According to r2SCAN+D3(BJ), the Li_W defect in 2H-WS2 (sublattice concentration 1/8) (remark: doubtful: the moment doesn't fit the electron count, so bands are partly filled on this k-mesh) has a net spin moment of the cell of 1.435 μB and a largest spin moment on one atom of 0.170 μB. At the BEEF-vdW level, the neutral V_Mg defect in Y2MgO4 (Imma, No. 74) (supercell size: 28 atoms) shows a net spin moment of the cell of 2 μB and a largest spin moment on one atom of 0.386 μB. According to HSE06 hybrid DFT, Sn substituting for Bi (site 1 of 3) in Bi4Se3O4 (Amm2) (8.33% Sn) (remark: doubtful) has a net spin moment of the cell of 0.000 μB and a largest spin moment on one atom of 0.000 μB. At the HLE17 level, the Ge_P defect (site 1 of 2) in alpha-P3N5 (C2/c, No. 15) (sublattice concentration 1/12) shows a net spin moment of the cell of 1 μB and a largest spin moment on one atom of 0.260 μB.